Calculated properties

We ran r2SCAN on 3R-NbS2 (space group R3m) (-1% biaxial strain in the (0001) plane) and found that its average DOS within approximately ±0.2 eV of the Fermi level is 0.880 states/eV per atom and its Fermi velocity averaged over the Fermi surface is 2.298 10⁵ m/s.